Computed values

Crystal; Symmetry; System; Method; Result
Cs2NaAs; Cmcm, no. 63; -; r²SCAN+rVV10; "D_calc 3.69 g/cc; E_hull (compound itself excluded from the hull) 8 meV/atom; cohesive energy 1.92 eV per atom"
Hf2Pt2AlSb; P-4m2; -; r2SCAN; "D_calc 12.16 g/cc; E_hull (compound itself excluded from the hull) 22 meV/atom; cohesive energy 6.15 eV per atom"
Dy2CuGa2O7; Pnnm; -; r2SCAN; "D_calc 7.22 g/cc; E_hull (compound itself excluded from the hull) 67 meV/atom"
Hg3Bi4; R-3m, no. 166; -; r²SCAN+D4; "D_calc 10.71 g/cc; DOS(E_F) 0.245 per eV per atom"
CaPrPd6; P4/mmm, no. 123; -; r2SCAN; "D_calc 9.58 g/cc; E_hull (compound itself excluded from the hull) 34 meV/atom; DOS(E_F) 0.47 per eV per atom"
Li2Pd2B; P4/mbm, no. 127; -; r2SCAN; "D_calc 5.87 g/cc; E_hull (compound itself excluded from the hull) 15 meV/atom; cohesive energy 3.90 eV per atom; DOS(E_F) 0.16 per eV per atom"
Hf6N; Pmma, no. 51; -; r2SCAN; "D_calc 13.14 g/cc; E_hull (compound itself excluded from the hull) 19 meV/atom; cohesive energy 6.73 eV per atom; DOS(E_F) 0.44 per eV per atom"
Cu6GeSi2S9; Imm2, no. 44; -; r2SCAN; "D_calc 4.16 g/cc; E_hull (compound itself excluded from the hull) 22 meV/atom; cohesive energy 4.00 eV per atom"
MgZrN2; I4_1/amd, no. 141; -; r2SCAN; "D_calc 5.21 g/cc; E_hull (compound itself excluded from the hull) -112 meV/atom; cohesive energy 5.85 eV per atom"
IrPd2Al2Pb; P4/nmm, no. 129; -; r2SCAN; "D_calc 10.53 g/cc; E_hull (compound itself excluded from the hull) 41 meV/atom; cohesive energy 4.95 eV per atom; DOS(E_F) 0.26 per eV per atom"
Ti7Al13; P4/mmm, no. 123; without spin polarization; r2SCAN; "D_calc 3.62 g/cc; cohesive energy 4.38 eV per atom; DOS(E_F) 0.562 per eV per atom"
Sr3Au2; R-3, no. 148; -; r²SCAN+rVV10; "D_calc 6.70 g/cc; E_hull (compound itself excluded from the hull) -10 meV/atom; cohesive energy 3.35 eV per atom; DOS(E_F) 0.54 per eV per atom"